formula; space group; system; method; remark; ionization potential (IP) [eV]
lead dichloride (PbCl₂); -; nanosheet; DFT (PBEsol); -; 7.21
NbVO5; Cm; (010) surface, 9.2 Å film; HSE06 hybrid DFT; -; 7.77
tetragonal TiSrBaO₄; I4mm; (100) surface plane, film thickness 5.9 Å; DFT (PBE); -; 3.54
MgTaNbO6; P-421m; (100) surface, 4.7 Å film; DFT (PBEsol); -; 8.00
trigonal RbCsCl₂; P3̄m1; (101̄0) surface plane, film thickness 16.0 Å; PW91; -; 6.31
ilmenite-type ZnSnO3; R-3; (0001) surface, 4.8 Å film; DFT (PBEsol); -; 6.95
GeBi₂Te₄; -; nanosheet, in-plane strain εxx = εyy = +1%; DFT (PBEsol); -; 5.22
tetragonal strontium hafnium oxide; I4/mcm; (100) surface plane, film thickness 5.8 Å; DFT (PBE); -; 5.28
monoclinic Hf₃S₄Se₂; C2/m; nanosheet, 1 layer thick; HSE06@PBE; -; 6.37
3R-MoSSe; R3m; nanosheet, 2 monolayers; DFT-LDA; doubtful; 5.80
monoclinic Sn₂S₃Se; P2₁/m; nanosheet, 1 layer thick; DFT-LDA; -; 6.32
Pt₄SeS₇; -; substitutional Br impurity at the S site (site 1 of 3) in a sheet, substitution level 1/21; HSE06 hybrid DFT; doubtful; 5.06